{"formula": "MnCoPd6", "sg": "P4/mmm, tetragonal", "case": "neutral O interstitial, supercell size: 32 atoms", "xc": "r2SCAN", "DOS near E_F (about ±0.4 eV) [states/eV per atom]": 0.769, "spin polarization near E_F [%]": -31.05, "largest local magnetic moment (spin contribution) [μB]": 4.195}
{"formula": "InGa4NAs4(11-20) surface", "sg": "R3m, rhombohedral", "case": "7.8 Å thin film", "xc": "HISS", "remark": "doubtful: it includes the strain energy of another functional's geometry", "surface energy [J/m²]": 0.67}
{"formula": "chalcopyrite copper gallium diselenide", "sg": "I-42d, tetragonal", "xc": "PBE0", "theoretical maximum gap around the Fermi energy [eV]": 2.124, "theoretical E_LUMO − E_HOMO [eV]": 2.124, "experiment": "band gap = 1.68 eV (bulk)"}
{"formula": "Na5Cl4Br(010) surface", "sg": "C2/m, monoclinic", "case": "4.0 Å thin film", "xc": "PBEsol+D3(BJ)", "theoretical bandgap energy [eV]": 4.34}